[r2SCAN] Cs2B12H12 (space group Fm-3), (111) face, terminated by 3 H over Cs: vertical relaxation of surface hydrogen (negative towards the centre of the slab) = 0.01 Å
[HSE06] FeTa2F12 (space group P-1): theoretical monolayer bandgap Eg = 3.88 eV
[r2SCAN] Sr2MgTeO6 (space group C2/m), (20-1) surface, ending in half a plane of Mg over SrO2: bulk CBM minus lowest unoccupied surface-state energy = 0.38 eV, average surface stress (fxx + fyy)/2 (positive in tension) = -1.1 N/m
[r2SCAN+rVV10 with HSE06 band edges] ordered Mg0.25Hg0.5Cd0.25Te (space group I-42m), tellurium vacancy: ε(0/2+) − Ev = 0.60 eV, Ec − ε(0/2+) = 0.51 eV, ε(2-/0) − Ev = 0.85 eV, Ec − ε(2-/0) = 0.26 eV
[HSE06] Ca2HfS4 (space group Cmmm), (010) face, terminated by HfS2 over S, from the bulk band edges: EA = 4.40 eV
[r2SCAN+rVV10] BiSb3S6 (space group P21/m), neutral S vacancy, site 2e at 0.78 0.25 0.78, S-rich: formation energy E_f = 1.49 eV
[r2SCAN] ordered AuIn0.5Ga0.5 (space group P21/m), (10-1) face, terminated by Au over In: vacuum work function = 4.24 eV
[r2SCAN] Sc2MgO (space group R-3m), (0001) surface, ending in Sc over O and, on the other side, ending in Mg over Sc: average surface formation energy = 1.25 J/m², average isotropic surface stress (positive = tensile) = 0.9 N/m
[HSE06] monoclinic Ga2O3, complex of a fluorine substitutional on oxygen and a nitrogen substitutional on oxygen (remark: F_O–N_O(+4) may not be converged): binding energy Eb (Fermi level at the host's own trapped hole's level, isolated defects minus complex) = -1.98 eV
[r2SCAN with HSE06 band edges] ordered Hf0.875Zr0.125O2 (space group P-1), interstitial hydrogen: ε(-/+) − Ev = 3.83 eV, Ec − ε(-/+) = 1.76 eV
[r2SCAN] HfO2, Y migration by the vacancy mechanism, monoclinic, on Hf's site, paired with a vacancy of Hf, charge -5 (remark: The guest and the vacancy have formal charges of one sign, so they may repel, and be kept together only by the definition; this method missed its lab check): migration energy along the [0 0 1] direction = 2.60 eV
[r2SCAN] LaNi2Si2 (space group I4/mmm), (001) face, terminated by Si over 2 Ni: vacuum work function = 4.80 eV